Calculated properties

Task: estimate the r²SCAN result for tungstic oxide (P6cc) (temperature: 300).
Answer: lattice thermal conductivity in its best direction at 300 K by the Boltzmann equation in r2SCAN 8.74 W/(m K), mean lattice thermal conductivity with one isotope of each element at 300 K by the Boltzmann equation in r2SCAN 4.45 W/(m K), share of the heat-carrying phonons' scattering that is by four-phonon collisions at 300 K by the Boltzmann equation in r2SCAN 8.2 %, free path beyond which half of the heat is carried at 300 K by the Boltzmann equation in r2SCAN 14.2 nm, lattice thermal conductivity along a at 300 K by the Boltzmann equation in r2SCAN 2.17 W/(m K) and lattice thermal conductivity along b at 300 K by the Boltzmann equation in r2SCAN 2.17 W/(m K)

Task: estimate the r²SCAN result for Al$_{10}$Ga$_2$MgNiSc (P4mm).
Answer: net moment 0.00 μB per atom

Task: estimate the Boltzmann transport with scattering in proportion to the density of states (r2SCAN's bands fitted to HSE06's, with spin-orbit coupling) result for trilithium nitride (Pm-3m) (temperature: 600, bands: hse06, doping: 21).
Answer: Seebeck coefficient with 10²¹ holes per cm³ at 600 K, with scattering in proportion to the density of states 134 μV/K

In the lab, PbS (Fm-3m) shows an ionisation energy of 5 eV (photoemission threshold).
Q: What does r²SCAN give for the (1 0 0) facet of B1 lead sulphide?
A: The ionization potential is 4.41 eV.